Simulation summary

| Compound | Space group | Theory | Result | experiment |
|---|---|---|---|---|
| double hexagonal close-packed La | - | r²SCAN+rVV10 | net moment 0.0 μB per atom | - |
| Re2N | P63/mmc | GGA-PBEsol | energy of formation -0.1 eV per atom | Re2N (phase not stated): formation enthalpy 4.1 kJ/mol (298 K) |
| NiRhP | P4/nmm | r2SCAN meta-GGA | density 9.00 g/cm³; energy above competing phases -23 meV/atom; cohesive energy 5.19 eV/atom; states at Fermi level 0.12 per eV per atom | - |
| NaWO2(AsO4) | Pna21, No. 33 | r2SCAN meta-GGA | energy of formation -1.9 eV per atom | - |
| Ag5Sb | Cmmm | r²SCAN+rVV10 | elongation of the equilibrium shape 1.01; flatness of the equilibrium shape 1.08; mean surface energy of the equilibrium shape 0.991 J/m²; formation energy of a 5 nm particle 0.175 eV per atom; sphericity of the equilibrium shape 0.96 | - |
| β-Ta3Ge | - | GGA-PBEsol | shear modulus 82 GPa; Young's modulus 219 GPa | - |
| Sr8Cu7MgF32 | Immm | r²SCAN+U | density 4.36 g/cm³; energy above competing phases 14 meV/atom | - |
| Co3Ni | P63/mmc | r2SCAN meta-GGA | volume 11 Å³ per atom | - |
| LaHfSbO6 | P312 | HSE06 hybrid DFT | computed least direct gap 5.27 eV | - |
| MnNi3Ga | Immm, No. 71 | r2SCAN meta-GGA | density 8.61 g/cm³; energy above competing phases 12 meV/atom; cohesive energy 4.32 eV/atom; states at Fermi level 0.42 per eV per atom | - |
| RhCd7Zn8Sn16Sb32 | P-4, No. 81 | r²SCAN+rVV10 | computed band gap 0.0 eV | - |
| Hf2Ti3Si4(20-1) slab | P21/c, No. 14 | r2SCAN meta-GGA | work function 4.1 eV | - |